Simulation summary

An O atom (bonded to 2 In and 2 Ga at 1.89 to 2.23 Å) in amorphous InGaZnO4 generated with a cooling rate of 270 K/ps (quenched structure 3, no defects) was studied in LAK on r²SCAN geometries (remark: such values missed their lab check; a learned potential made the glass), where its ¹⁷O quadrupole coupling C_Q (eQV_zz/h) equals -1.91 MHz.